1. Fr2TlAlF6 in Fm-3m, (110) surface, 9.6 Å film: r2SCAN+D3(BJ) computed Eg 4.79 eV